Calculated properties

| Crystal | Space group | experimental value | Theory | Result |
|---|---|---|---|---|
| Cd<sub>4</sub>Na<sub>2</sub>S<sub>5</sub> | R3m | - | r2SCANh | theoretical direct band gap 2.16 eV; density ρ 4.15 g cm⁻³; energy relative to the most stable decomposition products 33 meV atom⁻¹ |
| La<sub>2</sub>Mn<sub>2</sub>O<sub>3</sub>Se<sub>2</sub> | I4/mmm | - | GGA-PBE | theoretical direct band gap 0.67 eV |
| FeLiS<sub>2</sub> | Cm | - | HSE | theoretical direct band gap 2.18 eV |
| tantalum orthoborate | I4<sub>1</sub>/a | TaBO4 (behierite, I41/amd): density 7.86 g/cm³ | r2SCANh | theoretical direct band gap 4.64 eV; density ρ 8.78 g cm⁻³; energy relative to the most stable decomposition products 211 meV atom⁻¹ |
| Li4TiS4 | I-42m | - | HSE | theoretical direct band gap 3.91 eV |
| In<sub>3</sub>Na<sub>3</sub>Se<sub>4</sub>Te<sub>2</sub> | R3m | - | HSE | theoretical direct band gap 0.90 eV |
| AgKSe | P6<sub>3</sub>/mmc | - | HSE | theoretical direct band gap 1.13 eV |
| AsH<sub>6</sub>ISi | Cm | - | r2SCAN+D4 | theoretical direct band gap 4.75 eV |